Calculated properties

Within PET-OMAD-S (machine-learned potential), Ta4As5P3 in P1 is found to have a mean atomic volume of 16.9 Å3/atom.